DFT results

* Ca2PdAu, film, in (110) orientation,, around 10 angstroms thick, outermost calcium swapped out for barium: HSE06 calculated band gap 0.00 eV